Simulation summary

Compound, System, Method, Remark, Result
an isolated pair of neutral Ti and Mo atoms, "lowest electronic state found, relative to the separate atoms", scalar-relativistic MP2, not checked against measurements, interaction energy (0.35 Å apart) 4305.4 eV; interaction energy (0.4 Å apart) 2982.1 eV; interaction energy (0.45 Å apart) 2140.3 eV; interaction energy (0.5 Å apart) 1572.8 eV; interaction energy (0.6 Å apart) 895.0 eV; interaction energy (0.7 Å apart) 523.0 eV
an isolated pair of neutral B and Se atoms, "lowest electronic state found, relative to the separate atoms", scalar-relativistic r2SCAN, not checked against measurements, interaction energy (1.4 Å apart) -1.769 eV; interaction energy (1.5 Å apart) -3.836 eV
isolated neutral Mo–Ba atom pair, "lowest electronic state found, relative to the separated-atom limit", scalar-relativistic r2SCAN, not checked against measurements, interaction energy (0.8 Å apart) 648.6 eV; interaction energy (0.9 Å apart) 412.8 eV; interaction energy (1 Å apart) 269.3 eV; interaction energy (1.1 Å apart) 175.7 eV; interaction energy (1.2 Å apart) 116.2 eV; interaction energy (1.3 Å apart) 76.34 eV
isolated neutral H–Pb atom pair, "lowest electronic state found, relative to the separated-atom limit", scalar-relativistic Hartree-Fock, not checked against measurements, interaction energy (0.3 Å apart) 558.1 eV; interaction energy (0.35 Å apart) 387.7 eV; interaction energy (0.4 Å apart) 276.0 eV
isolated neutral P–Ni atom pair, "lowest electronic state found, relative to the separated-atom limit", scalar-relativistic MP2, not checked against measurements, interaction energy (1.1 Å apart) 30.02 eV; interaction energy (1.2 Å apart) 17.32 eV
isolated neutral F–Na atom pair, "lowest electronic state found, relative to the separated-atom limit", scalar-relativistic Hartree-Fock, not checked against measurements, interaction energy (1.4 Å apart) 1.354 eV; interaction energy (1.5 Å apart) -0.670 eV
isolated neutral Ar–Ru atom pair, "lowest electronic state found, relative to the separated-atom limit", scalar-relativistic r2SCAN, not checked against measurements, interaction energy (0.6 Å apart) 822.4 eV; interaction energy (0.7 Å apart) 499.5 eV; interaction energy (0.8 Å apart) 302.4 eV; interaction energy (0.9 Å apart) 183.0 eV; interaction energy (1 Å apart) 114.4 eV; interaction energy (1.1 Å apart) 73.24 eV
an isolated pair of neutral Rh and La atoms, "lowest electronic state found, relative to the separate atoms", scalar-relativistic PBE0, not checked against measurements, interaction energy (0.8 Å apart) 669.9 eV; interaction energy (0.9 Å apart) 416.1 eV; interaction energy (1 Å apart) 253.7 eV; interaction energy (1.1 Å apart) 153.0 eV; interaction energy (1.2 Å apart) 91.34 eV; interaction energy (1.3 Å apart) 53.54 eV
isolated neutral F–In atom pair, "lowest electronic state found, relative to the separated-atom limit", scalar-relativistic ωB97M-V, not checked against measurements, interaction energy (1.1 Å apart) 42.86 eV; interaction energy (1.2 Å apart) 23.95 eV; interaction energy (1.3 Å apart) 11.94 eV; interaction energy (1.4 Å apart) 4.470 eV; interaction energy (1.5 Å apart) -0.074 eV; interaction energy (1.6 Å apart) -2.771 eV
isolated neutral S–Ba atom pair, "lowest electronic state found, relative to the separated-atom limit", scalar-relativistic r2SCAN, not checked against measurements, interaction energy (0.25 Å apart) 9224.2 eV; interaction energy (0.3 Å apart) 6112.6 eV; interaction energy (0.35 Å apart) 4116.6 eV; interaction energy (0.4 Å apart) 2883.6 eV; interaction energy (0.45 Å apart) 2096.0 eV; interaction energy (0.5 Å apart) 1571.0 eV
an isolated pair of neutral Ti and Sb atoms, "lowest electronic state found, relative to the separate atoms", scalar-relativistic Hartree-Fock, not checked against measurements, interaction energy (0.6 Å apart) 1058.9 eV; interaction energy (0.7 Å apart) 618.4 eV; interaction energy (0.8 Å apart) 387.4 eV; interaction energy (0.9 Å apart) 256.1 eV; interaction energy (1 Å apart) 174.3 eV; interaction energy (1.1 Å apart) 119.6 eV
isolated neutral N–Zr atom pair, "lowest electronic state found, relative to the separated-atom limit", scalar-relativistic PBE0, not checked against measurements, interaction energy (0.15 Å apart) 9280.8 eV; interaction energy (0.2 Å apart) 5433.3 eV; interaction energy (0.25 Å apart) 3496.6 eV; interaction energy (0.3 Å apart) 2311.8 eV; interaction energy (0.35 Å apart) 1575.8 eV; interaction energy (0.4 Å apart) 1108.1 eV
isolated neutral Y–Rh atom pair, "lowest electronic state found, relative to the separated-atom limit", scalar-relativistic r2SCAN, not checked against measurements, interaction energy (1.3 Å apart) 37.71 eV; interaction energy (1.4 Å apart) 20.60 eV; interaction energy (1.5 Å apart) 9.881 eV; interaction energy (1.6 Å apart) 3.268 eV; interaction energy (1.8 Å apart) -3.016 eV; interaction energy (2 Å apart) -4.848 eV
an isolated pair of neutral H and Y atoms, "lowest electronic state found, relative to the separate atoms", scalar-relativistic ωB97M-V, not checked against measurements, interaction energy (0.05 Å apart) 7493.2 eV; interaction energy (0.07 Å apart) 4695.4 eV; interaction energy (0.1 Å apart) 2756.8 eV; interaction energy (0.125 Å apart) 1920.0 eV; interaction energy (0.15 Å apart) 1396.0 eV; interaction energy (0.2 Å apart) 808.2 eV
isolated neutral He–S atom pair, "lowest electronic state found, relative to the separated-atom limit", scalar-relativistic ωB97M-V, not checked against measurements, interaction energy (1.2 Å apart) 2.862 eV; interaction energy (1.3 Å apart) 2.114 eV; interaction energy (1.4 Å apart) 1.713 eV; interaction energy (1.5 Å apart) 1.501 eV; interaction energy (1.6 Å apart) 1.394 eV; interaction energy (1.8 Å apart) 1.082 eV
an isolated pair of neutral Ar and In atoms, "lowest electronic state found, relative to the separate atoms", scalar-relativistic r2SCAN, not checked against measurements, interaction energy (0.25 Å apart) 9232.9 eV; interaction energy (0.3 Å apart) 6170.0 eV; interaction energy (0.35 Å apart) 4196.2 eV; interaction energy (0.4 Å apart) 2941.7 eV; interaction energy (0.45 Å apart) 2132.8 eV; interaction energy (0.5 Å apart) 1589.3 eV
isolated neutral O–Mo atom pair, "lowest electronic state found, relative to the separated-atom limit", scalar-relativistic CCSD(T), not checked against measurements, interaction energy (1.3 Å apart) 0.902 eV; interaction energy (1.4 Å apart) -2.681 eV; interaction energy (1.5 Å apart) -4.217 eV
isolated neutral Y–Tc atom pair, "lowest electronic state found, relative to the separated-atom limit", scalar-relativistic ωB97M-V, not checked against measurements, interaction energy (0.3 Å apart) 10147.0 eV; interaction energy (0.35 Å apart) 6853.1 eV; interaction energy (0.4 Å apart) 4880.3 eV; interaction energy (0.45 Å apart) 3440.5 eV; interaction energy (0.5 Å apart) 2462.6 eV; interaction energy (0.6 Å apart) 1370.6 eV
isolated neutral Mg–Co atom pair, "lowest electronic state found, relative to the separated-atom limit", scalar-relativistic CCSD(T), not checked against measurements, interaction energy (0.45 Å apart) 876.7 eV; interaction energy (0.5 Å apart) 643.3 eV; interaction energy (0.6 Å apart) 370.6 eV; interaction energy (0.7 Å apart) 228.1 eV; interaction energy (0.8 Å apart) 141.7 eV; interaction energy (0.9 Å apart) 86.55 eV
isolated neutral As–Cs atom pair, "lowest electronic state found, relative to the separated-atom limit", scalar-relativistic PBE0, not checked against measurements, interaction energy (2.2 Å apart) 1.472 eV; interaction energy (2.4 Å apart) 0.437 eV; interaction energy (2.6 Å apart) -0.429 eV; interaction energy (2.8 Å apart) -0.926 eV
isolated neutral Ni–I atom pair, "lowest electronic state found, relative to the separated-atom limit", scalar-relativistic PBE0, not checked against measurements, interaction energy (0.7 Å apart) 687.2 eV; interaction energy (0.8 Å apart) 420.5 eV; interaction energy (0.9 Å apart) 257.0 eV; interaction energy (1 Å apart) 155.9 eV; interaction energy (1.1 Å apart) 95.96 eV; interaction energy (1.2 Å apart) 60.23 eV
isolated neutral Si–W atom pair, "lowest electronic state found, relative to the separated-atom limit", scalar-relativistic r2SCAN, "not checked against measurements; lacks spin-orbit coupling, which matters here", interaction energy (0.9 Å apart) 185.4 eV; interaction energy (1 Å apart) 117.6 eV; interaction energy (1.1 Å apart) 74.34 eV; interaction energy (1.2 Å apart) 47.50 eV; interaction energy (1.3 Å apart) 29.86 eV; interaction energy (1.4 Å apart) 18.29 eV
an isolated pair of neutral Ga and Os atoms, "lowest electronic state found, relative to the separate atoms", scalar-relativistic Hartree-Fock, "not checked against measurements; lacks spin-orbit coupling, which matters here", interaction energy (1.6 Å apart) 12.96 eV; interaction energy (1.8 Å apart) 4.895 eV; interaction energy (2 Å apart) 1.534 eV; interaction energy (2.2 Å apart) -0.061 eV
an isolated pair of neutral Ca and Sn atoms, "lowest electronic state found, relative to the separate atoms", scalar-relativistic r2SCAN, not checked against measurements, interaction energy (2 Å apart) 3.509 eV; interaction energy (2.2 Å apart) 1.077 eV; interaction energy (2.4 Å apart) -0.428 eV; interaction energy (2.6 Å apart) -1.290 eV
isolated neutral Zn–Ir atom pair, "lowest electronic state found, relative to the separated-atom limit", scalar-relativistic LDA, "not checked against measurements; lacks spin-orbit coupling, which matters here", interaction energy (1.6 Å apart) 8.083 eV; interaction energy (1.8 Å apart) 1.316 eV; interaction energy (2 Å apart) -1.192 eV; interaction energy (2.2 Å apart) -1.628 eV
an isolated pair of neutral F and Ni atoms, "lowest electronic state found, relative to the separate atoms", scalar-relativistic CCSD(T), not checked against measurements, interaction energy (0.4 Å apart) 967.0 eV; interaction energy (0.45 Å apart) 670.3 eV; interaction energy (0.5 Å apart) 474.7 eV; interaction energy (0.6 Å apart) 254.0 eV; interaction energy (0.7 Å apart) 145.3 eV; interaction energy (0.8 Å apart) 86.38 eV
isolated neutral Mg–P atom pair, "lowest electronic state found, relative to the separated-atom limit", scalar-relativistic PBE0, not checked against measurements, interaction energy (0.4 Å apart) 872.8 eV; interaction energy (0.45 Å apart) 673.1 eV; interaction energy (0.5 Å apart) 520.9 eV; interaction energy (0.6 Å apart) 294.8 eV; interaction energy (0.7 Å apart) 173.3 eV; interaction energy (0.8 Å apart) 107.6 eV
isolated neutral Sc–Sb atom pair, "lowest electronic state found, relative to the separated-atom limit", scalar-relativistic ωB97M-V, not checked against measurements, interaction energy (2 Å apart) 1.592 eV; interaction energy (2.2 Å apart) -0.578 eV; interaction energy (2.4 Å apart) -1.221 eV
an isolated pair of neutral Zn and Hf atoms, "lowest electronic state found, relative to the separate atoms", scalar-relativistic r2SCAN, "not checked against measurements; lacks spin-orbit coupling, which matters here", interaction energy (1 Å apart) 155.5 eV; interaction energy (1.1 Å apart) 97.90 eV; interaction energy (1.2 Å apart) 62.33 eV; interaction energy (1.3 Å apart) 40.23 eV; interaction energy (1.4 Å apart) 26.37 eV; interaction energy (1.5 Å apart) 17.53 eV
isolated neutral N–Ru atom pair, "lowest electronic state found, relative to the separated-atom limit", scalar-relativistic ωB97M-V, not checked against measurements, interaction energy (1 Å apart) 26.81 eV; interaction energy (1.1 Å apart) 11.71 eV; interaction energy (1.2 Å apart) 3.182 eV; interaction energy (1.3 Å apart) -1.482 eV; interaction energy (1.4 Å apart) -3.772 eV
isolated neutral Cl–Ca atom pair, "lowest electronic state found, relative to the separated-atom limit", scalar-relativistic PBE0, not checked against measurements, interaction energy (1 Å apart) 84.33 eV; interaction energy (1.1 Å apart) 56.16 eV; interaction energy (1.2 Å apart) 38.71 eV; interaction energy (1.3 Å apart) 27.06 eV; interaction energy (1.4 Å apart) 17.78 eV; interaction energy (1.5 Å apart) 11.05 eV
isolated neutral Li–V atom pair, "lowest electronic state found, relative to the separated-atom limit", scalar-relativistic ωB97M-V, not checked against measurements, interaction energy (0.7 Å apart) 69.01 eV; interaction energy (0.8 Å apart) 43.13 eV; interaction energy (0.9 Å apart) 26.84 eV; interaction energy (1 Å apart) 16.87 eV; interaction energy (1.1 Å apart) 10.94 eV; interaction energy (1.2 Å apart) 7.461 eV